DFT results

According to DD-PBE0 on HSE06 geometries, the Ir_Si defect in beta-Si₃N₄ (charge 0, spin 1/2, about Cs symmetry, nucleus: Si with 4 N at 1.71 to 1.72 Å, 3.14 Å from the atom with the most spin) (remark: the isotropic part lacks core polarization) has a ²⁹Si isotropic hyperfine coupling constant of -11.6 MHz and a b(²⁹Si) (A∥ = a + 2b) of -1.70 MHz.
According to DD-PBE0 on HSE06 geometries, the Rhᵢ defect in 4H-SiC (4H polytype, charge 0, spin 1/2, about C1 symmetry, nucleus: Si with 4 C at 1.78 to 1.89 Å, 5.3 Å from the atom with the most spin) (remark: the isotropic part lacks core polarization) has a ²⁹Si isotropic hyperfine coupling constant of -18.5 MHz and a b(²⁹Si) (A∥ = a + 2b) of -2.57 MHz.
At the r2SCAN on HSE06 geometries level, Pt_Si–Sb_Si in diamond cubic Si (charge 0, spin 1/2, about Cs symmetry, nucleus: Si with 4 Si at 2.35 to 2.36 Å, 5.91 Å from the atom with the most spin, mean of 2 alike) (remark: the isotropic part lacks core polarization) shows a ²⁹Si isotropic hyperfine coupling constant of -28.5 MHz and a b(²⁹Si) (A∥ = a + 2b) of -3.91 MHz.
According to HSE06 hybrid DFT, the Hg_Si defect in zinc-blende Si₀.₅Ge₀.₅ (an ordered alloy, charge +1, spin 3/2, about Td symmetry, nucleus: Si with 4 Ge at 2.40 Å, 6.8 Å from the atom with the most spin, mean of 12 alike, the lower in isotropic coupling's size of 2 such) (remark: the ground state is unsure; probably depends on the cell's size; sensitive to the k-mesh; the isotropic part lacks core polarization) has a ²⁹Si isotropic hyperfine coupling constant of 0.37 MHz and a b(²⁹Si) (A∥ = a + 2b) of -0.13 MHz.
At the PBEsol on HSE06 geometries level, S_O–Naᵢ in α-quartz SiO₂ (charge 0, spin 1/2, about C1 symmetry, nucleus: Si with 3 O at 1.69 to 1.73 Å and 1 S at 2.24 Å, with the most spin) (remark: the isotropic part lacks core polarization) shows a ²⁹Si isotropic hyperfine coupling constant of -1267 MHz and a b(²⁹Si) (A∥ = a + 2b) of -39.4 MHz.
According to DD-PBE0 on HSE06 geometries, the Sc_Si defect in sinoite (Si₂N₂O) (charge +1, spin 1, about C1 symmetry, nucleus: Si with 1 O at 1.61 Å and 3 N at 1.71 to 1.76 Å, 1.76 Å from the atom with the most spin) (remark: the isotropic part lacks core polarization) has a ²⁹Si isotropic hyperfine coupling constant of 13.1 MHz and a b(²⁹Si) (A∥ = a + 2b) of -0.17 MHz.
According to PBEsol on HSE06 geometries, P on Si's site next to interstitial H in HfSiO4 (I41/amd) (charge -1, spin 1/2, about C1 symmetry, nucleus: Si with 4 O at 1.63 to 1.64 Å, 3.32 Å from the atom with the most spin) (remark: this charge is never the stable one; the isotropic part lacks core polarization) has a ²⁹Si isotropic hyperfine coupling constant of -0.27 MHz and a b(²⁹Si) (A∥ = a + 2b) of -1.27 MHz.